formula, system, theory, remark, "ε(-1/-2) − E_VBM, 4H-SiC [eV]"
interstitial O near the SiO2/4H-SiC interfaces on both polar faces (model 3), "2.8 Å into the amorphous SiO2 from interface 1, the Si face, (0001), of 4H-SiC against SiO2, bonded to 2 Si at charge 0, bonded to 2 Si at charge -2", r²SCAN, one site in one model; the same calculation in HSE06 missed its lab check, 1.56